Simulation summary

TiMo$_4$ (R-3m) (under 2 GPa) was studied in PBEsol, where its change in volume equals -0.911 %.
AuLi$_7$O$_4$ (R-3m) (under 4 GPa) was studied in PBE, where its change in volume equals -6.430 %.
Ru$_9$Pt (P-6m2) (under 1.5 GPa) was studied in r²SCAN, where its change in volume equals -0.455 %.
lithium chloride (LiCl) (P6$_3$mc) (under 4 GPa) was studied in PBE, where its change in volume equals -11.74 %.